A C atom (bonded to 3 H and Al, and to Ti of the surface; one of 2 alike) of intact adsorbed AlMe3 on bare TiN (100) substrate (adsorbed at a surface density of 0.86 × 10¹⁴ per cm²) was studied in r2SCAN ΔSCF on r2SCAN+rVV10 geometries (remark: not checked against measurements), where its initial-state part of the C 1s shift (relative to C bonded to 3 H and Al in gaseous AlMe3, after adding the adsorbate-free surface's work function) equals -0.14 eV.
Within r2SCAN ΔSCF on r2SCAN+rVV10 geometries, a C atom (bonded to 2 H and 2 C; one of 2 alike) of intact adsorbed tricarbonyl(1,3-cyclohexadiene)ruthenium on pristine Mo(110) (adsorbed at a surface density of 0.89 × 10¹⁴ per cm²) (remark: not checked against measurements) is found to have an initial-state part of the C 1s shift (relative to C bonded to 2 H and 2 C in gaseous Ru(chd)(CO)3, after adding the adsorbate-free surface's work function) of 0.37 eV.
Within r2SCAN ΔSCF on r2SCAN+rVV10 geometries, a C atom (bonded to 3 H and N; one of 6 alike) of intact adsorbed HfCp(NMe2)3 on bare NiAl (110) substrate (adsorbed at a surface density of 1.08 × 10¹⁴ per cm²) (remark: not checked against measurements) is found to have an initial-state part of the C 1s shift (relative to C bonded to 3 H and N in gaseous HfCp(NMe2)3, after adding the adsorbate-free surface's work function) of 1.72 eV.
The C-C pair (C_Al–C_O) in alpha-Al2O3 (space group R-3c) (charge -1, atom: C with 1 C at 1.32 Å and 3 Al at 1.94 to 2.08 Å, part of the defect) was studied in r2SCAN ΔSCF (remark: such values missed their lab check), where its C 1s initial-state CLS vs. C_Al (q = +1) equals -10.19 eV.